- VWFe2 (No. 123): r2SCAN + SOC magnetic anisotropy constant 0.46 MJ/m³, magnetic anisotropy energy 0.051 meV per magnetic atom, magnetic anisotropy field 1.7 T, magnetic hardness parameter 1.08, bound on the energy product 99 kJ/m³